Computed values

crystal & symmetry & method & relative energy vs. the P1 polymorph [meV/atom] \\
\hline
fluorite-type silica & No. 225 & rSCAN & 1286 \\